YTiAsO (space group P4/nmm) by r2SCAN -> reflectance (450 nm) 33 %, reflectance (550 nm) 27 %, reflectance (633 nm) 25 %, reflectance (650 nm) 25 %
DyMo6S8 (dysprosium molybdenum sulfide) (space group R-3) by r2SCAN -> reflectance (450 nm) 40 %, reflectance (550 nm) 46 %, reflectance (633 nm) 46 %, reflectance (650 nm) 45 %
Zr5In3Se (zirconium indium selenide) (space group P6_3/mcm) by r2SCAN -> reflectance (450 nm) 46 %, reflectance (550 nm) 48 %, reflectance (633 nm) 50 %, reflectance (650 nm) 51 %
monoclinic BaIrO3 (space group C2/m) by r2SCAN -> reflectance (450 nm) 18 %, reflectance (550 nm) 14 %, reflectance (633 nm) 22 %, reflectance (650 nm) 26 %
intermetallic Mg4CuAu5 (space group P4/mmm) by r2SCAN -> reflectance (450 nm) 79 %, reflectance (550 nm) 83 %, reflectance (633 nm) 85 %, reflectance (650 nm) 86 %
Tb2FeSi2 (terbium iron silicide) (space group C2/m) by r2SCAN -> reflectance (450 nm) 43 %, reflectance (550 nm) 46 %, reflectance (633 nm) 48 %, reflectance (650 nm) 49 %
intermetallic HfNiPd (space group Amm2) by r2SCAN -> reflectance (450 nm) 46 %, reflectance (550 nm) 49 %, reflectance (633 nm) 52 %, reflectance (650 nm) 52 %
intermetallic YHg3 (space group P6_3/mmc) by r2SCAN -> reflectance (450 nm) 58 %, reflectance (550 nm) 63 %, reflectance (633 nm) 70 %, reflectance (650 nm) 71 %
BaZnGe (barium zinc germanide) (space group P-6m2) by r2SCAN -> reflectance (450 nm) 38 %, reflectance (550 nm) 32 %, reflectance (633 nm) 48 %, reflectance (650 nm) 51 %
fluorite-type SmH2 by r2SCAN -> reflectance (450 nm) 29 %, reflectance (550 nm) 24 %, reflectance (633 nm) 16 %, reflectance (650 nm) 14 %
Ta2NiTeSe4 (space group Cmcm) by r²SCAN+rVV10 -> reflectance (450 nm) 34 %, reflectance (550 nm) 38 %, reflectance (633 nm) 37 %, reflectance (650 nm) 38 %
intermetallic Nb2RhAu2 (space group Immm) by r2SCAN -> reflectance (450 nm) 54 %, reflectance (550 nm) 55 %, reflectance (633 nm) 55 %, reflectance (650 nm) 57 %
Pt3Si4 (space group C2/m) by r2SCAN -> reflectance (450 nm) 38 %, reflectance (550 nm) 45 %, reflectance (633 nm) 52 %, reflectance (650 nm) 53 %
BaCaSn6 (space group P-6m2) by r2SCAN -> reflectance (450 nm) 65 %, reflectance (550 nm) 65 %, reflectance (633 nm) 67 %, reflectance (650 nm) 67 %
La2CoGaC (lanthanum cobalt gallium carbide) (space group P4/mmm) by r2SCAN -> reflectance (450 nm) 51 %, reflectance (550 nm) 53 %, reflectance (633 nm) 59 %, reflectance (650 nm) 60 %
intermetallic La4NiBi2 (space group I4/mmm) by r²SCAN+rVV10 -> reflectance (450 nm) 42 %, reflectance (550 nm) 43 %, reflectance (633 nm) 40 %, reflectance (650 nm) 40 %
Zr6BP2 (space group P-62m) by r2SCAN -> reflectance (450 nm) 42 %, reflectance (550 nm) 62 %, reflectance (633 nm) 58 %, reflectance (650 nm) 59 %
intermetallic Pt2Ag3Au4 (space group C2/m) by r2SCAN -> reflectance (450 nm) 54 %, reflectance (550 nm) 59 %, reflectance (633 nm) 63 %, reflectance (650 nm) 64 %
intermetallic Cu2AgSn (space group Fm-3m) by r2SCAN -> reflectance (450 nm) 62 %, reflectance (550 nm) 62 %, reflectance (633 nm) 54 %, reflectance (650 nm) 53 %
Ti5Si2P (space group I4/mcm) by r2SCAN -> reflectance (450 nm) 46 %, reflectance (550 nm) 50 %, reflectance (633 nm) 48 %, reflectance (650 nm) 48 %
intermetallic Y2ScRh3 (space group P4/mmm) by r2SCAN -> reflectance (450 nm) 30 %, reflectance (550 nm) 45 %, reflectance (633 nm) 54 %, reflectance (650 nm) 56 %
La2Al3Si4 (lanthanum aluminum silicide) (space group Cmce) by r2SCAN -> reflectance (450 nm) 62 %, reflectance (550 nm) 61 %, reflectance (633 nm) 63 %, reflectance (650 nm) 63 %
intermetallic BaMg6Ga2 (space group P4/mmm) by r2SCAN -> reflectance (450 nm) 69 %, reflectance (550 nm) 70 %, reflectance (633 nm) 68 %, reflectance (650 nm) 68 %
BaSrBi (space group F-43m) by r²SCAN+rVV10 -> reflectance (450 nm) 36 %, reflectance (550 nm) 26 %, reflectance (633 nm) 23 %, reflectance (650 nm) 22 %